rhombohedral In3Ga2P2Sb3 (space group R3m), on the lattice of In3Al2P2Sb3 by MACE-MPA-0+D3(BJ) (machine-learned potential) (remark: without LO-TO splitting) → highest-frequency Γ mode without LO–TO splitting 332 1/cm